Calculated properties

Within DFT-PBEsol, TaN (P-62m) (+3% biaxial strain in the (0001) plane) is found to have an energy relative to the unstrained structure of 40.95 meV atom⁻¹ and an average in-plane stress (tensile positive) of 18.95 GPa.